compound & symmetry & functional & volume per atom [A^3/atom] \\
\hline
Fr$_{3}$OI & Pm$\bar{3}$m & DFT (r2SCAN) & 43.5 \\